First-principles data

the reaction Rh(CH2CHCHCH2)(Cp)* → Rh(CH2CHCHCH2)* + (Cp)* on Rh(211) precovered with 7.3 CO per nm², 1.78 nm² cell / rev-vdW-DF2 (remark: this method missed its lab check on clean surfaces' barriers; DFT didn't follow the whole path) / activation barrier from the adsorbed reactant 1.77 eV / energy of the transition state relative to the gas-phase reactant -1.34 eV
dissociation of adsorbed CH2C into CHC* and H* on Al-terminated Ni2Al3(10-11) / RPBE//rev-vdW-DF2 / activation barrier from the adsorbed reactant 1.70 eV
reaction Ir(CH2CHCHCH2)(Cp)* → Ir(cyclo[CCHCHCHCH])(CH2CHCHCH2)* + H* on Ir(111) precovered with 7.4 O per nm², 1.61 nm² cell / RPBE//rev-vdW-DF2 (remark: the reactant is unbound in this method, so this means little) / activation barrier from the adsorbed reactant 0.60 eV
reaction Mo((CH3)3CN)2Cl2* → Mo((CH3)3CN)Cl2* + (CH3)3CN* on Mo(110) precovered with 9.1 CO per nm², 1.75 nm² cell / rev-vdW-DF2 (remark: this method missed its lab check on clean surfaces' barriers; the surface itself rearranges; the layer rearranges into a higher form than its reference, and a lower one may exist; it may split as it lands; a ligand has nearly left the adsorbed molecule; the barrier may be far too high, as the path may not begin at the reactant's lowest pose; only an estimate, as no saddle converged) / activation barrier from the adsorbed reactant 1.50 eV
reaction Co(iPr-dad)2* → Co(CH3CH(CH3)NCHCNCH(CH3)CH3)(iPr-dad)* + H* on Si-terminated CoSi2(111) precovered with 0.7 iPr-dad per nm², 1.49 nm² cell, iPr-dad: 1,4-diisopropyl-1,4-diazabutadiene / r2SCAN+rVV10//rev-vdW-DF2 (remark: the same calculation in rev-vdW-DF2 missed its lab check on clean surfaces' barriers) / activation barrier from the adsorbed reactant 1.26 eV / energy of the transition state less that on the clean surface, both relative to the gas 0.43 eV
CH3C(CH)O* → CH2C(CH)O* + H*, Al/Cu-terminated η2-CuAl(001), axes b < c < a / r2SCAN+rVV10//rev-vdW-DF2 (remark: the same calculation in rev-vdW-DF2 missed its lab check) / activation barrier from the adsorbed reactant 1.47 eV
reaction Ru(C2H5)Cp(CO)2* → Ru(C2H5)Cp(CO)* + CO* on Ru(0001) precovered with 5.0 O per nm², 1.59 nm² cell / rev-vdW-DF2 (remark: this method missed its lab check on clean surfaces' barriers) / activation barrier from the adsorbed reactant 0.07 eV / energy of the transition state relative to the gas-phase reactant -2.18 eV / energy of the transition state less that on the clean surface, both relative to the gas 0.50 eV
CH2CH* dissociation to CH2C* + H* on the Ti5Si3(0001) surface exposing both Si and Ti / optB88-vdW//rev-vdW-DF2 (remark: the same calculation in rev-vdW-DF2 missed its lab check; the program warned about an electronic state) / activation barrier from the adsorbed reactant 0.76 eV
reaction Al(C2H5)(Cp)* → Al(C2H5)* + (Cp)* on Al/Cu-terminated θ-CuAl2(101) / optB88-vdW//rev-vdW-DF2 (remark: the same calculation in rev-vdW-DF2 missed its lab check) / activation barrier from the adsorbed reactant 0.22 eV
reaction CHC* → CH* + C* on Sc/Si-terminated ScSi(010) (axes c < a < b) / rev-vdW-DF2 (remark: this method missed its lab check) / activation barrier from the adsorbed reactant 1.71 eV
reaction AlH(CH3)2* → AlH(CH3)* + CH3* on Al-terminated RuAl(100) precovered with 2.5 Me-amd per nm², 1.61 nm² cell, Me-amd: N,N'-dimethylacetamidinate / rev-vdW-DF2 (remark: this method missed its lab check on clean surfaces' barriers) / activation barrier from the adsorbed reactant 0.97 eV / reverse activation barrier from the separately adsorbed products 0.88 eV / energy of the transition state relative to the gas-phase reactant -0.76 eV
Si2H6* → SiH3SiH2* + H* on I-precovered, Si-terminated tetragonal MoSi2(112) (5.6 I/nm²), 1.24 nm² cell / RPBE//rev-vdW-DF2 (remark: the surface itself rearranges; the barrier may be far too high, as the path may not begin at the reactant's lowest pose; the layer rearranges into a higher form than its reference, and a lower one may exist; the search may have missed a lower arrangement of the layer; the reactant is unbound in this method, so this means little) / activation barrier from the adsorbed reactant 1.61 eV
the reaction SiF2N(CH3)2* → N(CH3)2* + SiF2* on Si-terminated Mo5Si3(110) / r2SCAN+rVV10//rev-vdW-DF2 (remark: the same calculation in rev-vdW-DF2 missed its lab check) / activation barrier from the adsorbed reactant 0.87 eV
TaCl5* → TaCl4* + Cl* on H-precovered, Al-terminated Al3Ta(110) (17.2 H/nm²), 1.4 nm² cell / optB88-vdW//rev-vdW-DF2 (remark: the same calculation in rev-vdW-DF2 missed its lab check on clean surfaces' barriers; the surface itself rearranges; it may split as it lands; the search may have missed a lower arrangement of the layer; may include a further rebuilding of the surface) / activation barrier from the adsorbed reactant 0.09 eV
dissociation of adsorbed CH3O into CH3* and O* on Al-terminated NiAl(100) / rev-vdW-DF2 (remark: this method missed its lab check) / activation barrier from the adsorbed reactant 1.56 eV
the reaction SiH3Cl* → SiH2Cl* + H* on Si-terminated TaSi2(10-12) precovered with 3.9 N(CH3)2 per nm², 1.53 nm² cell / r2SCAN+rVV10//rev-vdW-DF2 (remark: the same calculation in rev-vdW-DF2 missed its lab check on clean surfaces' barriers; a pose with a barely broken bond is lower; an adsorbed state may be short-lived; the saddle has no imaginary mode on a rigid slab; the layer rearranges into a higher form than its reference, and a lower one may exist) / activation barrier from the adsorbed reactant 0.19 eV